Simulation summary

Sn2GeW3O15 (Cm); SevenNet-l3i5 (machine-learned potential); Debye temperature derived from elastic moduli: 383.8 K
ScInN2 (P4/mmm); MS2; Debye temperature derived from elastic moduli: 631.2 K
AlGa2N2Sb (Cm); MACE-MPA-0 (machine-learned potential); Debye temperature derived from elastic moduli: 260.2 K
Al3ScN4 (Pm-3m); RPBE; Debye temperature derived from elastic moduli: 1028 K
MgCa3LiB3N6 (R-3m); PET-OMat-S (machine-learned potential); Debye temperature derived from elastic moduli: 717.9 K
SnGe2O6 (C2); MACE-MPA-0 (machine-learned potential); Debye temperature derived from elastic moduli: 261.4 K
SrPbZrNbO6 (P2/m); MACE-MPA-0 (machine-learned potential); Debye temperature derived from elastic moduli: 407.1 K
WTiN (P3m1); GGA-PBEsol; Debye temperature derived from elastic moduli: 515.2 K
Si2Ge3C7 (Cm); PET-MAD-S 1.6 (machine-learned potential); Debye temperature derived from elastic moduli: 586.4 K
Yb4SO3 (Pm-3m); GGA-PBE (remark: doubtful); Debye temperature derived from elastic moduli: 349.2 K
ZnLi5 (P-62m); PET-MAD-S 1.6 (machine-learned potential); Debye temperature derived from elastic moduli: 326.0 K
InAl2B3N6 (P31m); GGA-PBEsol; Debye temperature derived from elastic moduli: 749.1 K; directional harmonic mean hole mass ⟨1/mh*⟩⁻¹: 0.861 m_0
CuNiY2Mg (Cmmm); PET-OMat-S (machine-learned potential); Debye temperature derived from elastic moduli: 269.8 K
Hf2SrBaO6 (Cmmm); GGA-PBE; Debye temperature derived from elastic moduli: 479.0 K
K6Cl5Br (P2/m); GGA-PBE; Debye temperature derived from elastic moduli: 217.1 K
Na2BrF (P4/mmm); GGA-PBE; Debye temperature derived from elastic moduli: 274.5 K
Mg2CdPr (Fm-3m); GGA-PBE; Debye temperature derived from elastic moduli: 213.8 K
Ga2In2PAs3 (Pmm2); GGA-PBEsol (remark: doubtful: the smearing may have much effect on the result); Debye temperature derived from elastic moduli: 288.6 K
Zn2Mg3O5 (C2/m); GGA-PBE; Debye temperature derived from elastic moduli: 667.3 K
NaAgTiWO6 (R3); GGA-PBE; Debye temperature derived from elastic moduli: 313.0 K
Cd2RbCsBr6 (Fm-3m); MACE-MPA-0 (machine-learned potential); Debye temperature derived from elastic moduli: 165.1 K
Zn2CuY (Fm-3m); MACE-MPA-0 (machine-learned potential); Debye temperature derived from elastic moduli: 180.2 K
HgCd4Se5 (Imm2); PET-OMat-S+D3(BJ) (machine-learned potential); Debye temperature derived from elastic moduli: 164.8 K
NaH3SeO5 (Cc); MACE-MPA-0 (machine-learned potential); Debye temperature derived from elastic moduli: 306.1 K